Calculated properties

| Compound | Case | Method | Remark | Result |
|---|---|---|---|---|
| β-Si3N4(0001) surface with 6.0 NH2 and 6.0 NH groups per nm² | C atom (in a molecule with no bond to the surface; bonded to 3 H and C; one of 3 alike) of intact adsorbed tBuCOOH, surface coverage 0.67 nm⁻² | PBEsol ΔSCF on r²SCAN+rVV10 geometries | not checked against measurements | core-level C 1s binding-energy shift (relative to C bonded to 3 H and C in gaseous tBuCOOH, a mean over 3 such atoms) -1.80 eV |
| low-cristobalite SiO2 (101) facet terminated by single silanols at 4.9/nm² | C atom (in C6H18ClInSbSi2; bonded to 3 H and Si; one of 6 alike) of the adsorbed product of the step O-InCl2* + Sb(SiMe3)3 → O-InCl(Sb(SiMe3)2)* + SiMe3Cl (earlier: InCl3 monomer binds at O-H and loses Cl as HCl), surface coverage 0.61 nm⁻² | HSE06 ΔSCF on r²SCAN+rVV10 geometries | not checked against measurements; the product may have lower forms; less sure, as electrons probably drifted into a level that the hole pulls down | core-level C 1s binding-energy shift (relative to C bonded to 3 H and Si in gaseous Sb(SiMe3)3) 0.22 eV |
| hydroxylated monoclinic HfO2(-111), with 2.3 terminal OH and 2.3 bridging OH per nm² | C atom (in C4H12N2Sb; bonded to 3 H and N; 1.2 Å above the adsorbate-free surface's top heavy atom) of the adsorbed product of the step O-H* + Sb(NMe2)3 → O-Sb(NMe2)2* + HNMe2, coverage 0.76 per nm² | PBEsol ΔSCF on r²SCAN+rVV10 geometries | not checked against measurements; the product may have lower forms; less sure, as electrons probably drifted into a level that the hole pulls down | core-level C 1s binding-energy shift (relative to C bonded to 3 H and N in gaseous Sb(NMe2)3) -0.59 eV |
| hydroxylated α-Al2O3(0001), with 15.3 bridging OH per nm² | C atom (in a molecule with no bond to the surface; bonded to 3 H and C) of intact adsorbed BuNH2, coverage 0.73 per nm² | r²SCAN ΔSCF on r²SCAN+rVV10 geometries | not checked against measurements | core-level C 1s binding-energy shift (relative to C bonded to 3 H and C in gaseous BuNH2) -0.83 eV; initial-state part of the C 1s shift (relative to C bonded to 3 H and C in gaseous BuNH2) -0.01 eV; final-state (screening) part of the C 1s shift (relative to C bonded to 3 H and C in gaseous BuNH2) -0.82 eV |
| clean (-111) face of ZrO2 in the monoclinic phase | C atom (in C4H9O; bonded to O and 3 C) of reacted tBuOH (split into C4H9O (on Zr) and H (on O)), surface coverage 0.75 nm⁻² | r²SCAN ΔSCF on r²SCAN+rVV10 geometries | not checked against measurements; other products may be lower | core-level C 1s binding-energy shift (relative to C bonded to O and 3 C in gaseous tBuOH) -0.88 eV; initial-state part of the C 1s shift (relative to C bonded to O and 3 C in gaseous tBuOH) 0.41 eV; final-state (screening) part of the C 1s shift (relative to C bonded to O and 3 C in gaseous tBuOH) -1.29 eV |